DFT results

compound & symmetry & system & functional & remark & change in magnesium 2p binding energy from its perfect-crystal value [eV] \\
\hline
MgO & No. 225 & H_i–N_O complex, charge 0, atom: Mg with 1 H at 1.86 Å, 5 O at 2.02 to 2.16 Å and 1 N at 2.21 Å, 1.9 Å from the defect & HSE06 ΔSCF on r2SCAN geometries & such values missed their lab check, which had only other elements; the frozen core may make Mg's shifts 10 to 20% too large & -0.01 \\